Computed values

Cs2BaTe2O6 (R-3m); r2SCAN+rVV10; volume 23 Å³ per atom
TiHfN2 (I4_1/amd); DFT-PBE; energy of formation -1.7 eV per atom
GaInZnSe4 (I-4); evGW0; calculated band gap 2.4 eV
Li3NaO (R3m); DFT-r2SCAN; resistivity at 300 K of a square wire 8 nm wide in r2SCAN 18.2 μΩ cm
TaLiS2 (P6_3/mmc), temperature: 300; Boltzmann equation in PET-MAD, on a structure that the potential relaxed and DFT didn't; mean lattice thermal conductivity at 300 K by the Boltzmann equation in a learned potential 7.05 W/(m K); lattice thermal conductivity in its best direction at 300 K by the Boltzmann equation in a learned potential 9.32 W/(m K); lattice thermal conductivity in its worst direction at 300 K by the Boltzmann equation in a learned potential 2.50 W/(m K); ratio of the best direction's lattice thermal conductivity to the worst's at 300 K by the Boltzmann equation in a learned potential 3.73; mean lattice thermal conductivity with one isotope of each element at 300 K by the Boltzmann equation in a learned potential 7.12 W/(m K); mean width of the phonons, as a share of their frequency, at 300 K by the Boltzmann equation in a learned potential 1.8 %
GaTbLi2 (Fm-3m), temperature: 300, doping: 20; DFT-PBEsol (remark: 4f levels left out); calculated band gap with spin-orbit coupling, negative for an overlap -0.30 eV
BiYXe2F6 (Fm-3m); DFT-HSE06; calculated least direct gap 6.12 eV
HgNb2Ti2 (I4/mmm); PBEsol with the coupling to phonons; Sommerfeld coefficient γ 16.85 mJ/(mol K²)
Na3As-type Na3Sb; r2SCAN+rVV10; density 2.75 g/cm³; energy above competing phases -84 meV/atom; cohesive energy 2.11 eV/atom [measured: density = 2.67 g/cm³ (hexagonal, calculated from crystal structure)]
Rh2Ru2Lu5La (P4/mmm); DFT-r2SCAN; energy of formation -0.6 eV per atom
Ca2Ga3Al (P-6m2); DFT-r2SCAN; net moment 0.0 μB per atom
V3Rb2O6F5 (Amm2); DFT-r2SCAN; volume 14 Å³ per atom
Ni16Mg6P7 (Fm-3m); DFT-r2SCAN; volume 12 Å³ per atom
SrKSbO3 (R3m); r2SCAN+rVV10; energy of formation -2.1 eV per atom
Cu5Y6Si7 (P-62m); DFT-PBEsol; density 5.31 g/cm³; states at Fermi level 0.54 per eV per atom
In2TiLi (P4/mmm); DFT-r2SCAN (remark: the magnetic order is undecided); net moment 0.1 μB per atom
AlNb3Zr2 (P6_3/mmc); DFT-r2SCAN (remark: the magnetic order is undecided); net moment 0.1 μB per atom
Cs2PoSe3 (Cm); r2SCAN+rVV10; density 5.29 g/cm³; energy above competing phases 7 meV/atom; cohesive energy 2.88 eV/atom
Ti2GaN (P63/mmc); DFT-PBEsol; volume 13 Å³ per atom
Pt2Mg2Ca (I4/mmm); DFT-r2SCAN; width of the hyperbolic range of photon energy 0.00 eV; chroma C* 3; lightness L* 77; redness a* -2; yellowness b* -2; least plasma energy over polarisations 4.42 eV
Ag3Ba4 (I-43d); DFT-PBE; net moment 0.0 μB per atom
CuSi2P3 (Cc); r2SCAN+rVV10; volume 18 Å³ per atom
InZnN (P4/nmm); r2SCAN+rVV10, from the optical spectrum; plasma energy of the free electrons 5.20 eV
RbKN6 (P4/nbm); DFT-r2SCAN; highest vibration at Γ, without the longitudinal shift 2118 cm⁻¹; strongest Raman line between 700 and 1400 cm⁻¹ 1366 cm⁻¹; scattering efficiency of the strongest Raman line between 700 and 1400 cm⁻¹ 62.7 10⁻⁹ per cm and steradian; scattering efficiency of all the Raman lines between 700 and 1400 cm⁻¹, longitudinal ones aside 87.1 10⁻⁹ per cm and steradian; share of the strongest Raman line between 700 and 1400 cm⁻¹ in the spectrum's area 7 %